Computed values

Q: What does r2SCAN give for Ag2CdVTe4 (I-42m) (-1.5% uniaxial strain along [001])?
A: The volume per atom is 31.8 Å^3/atom.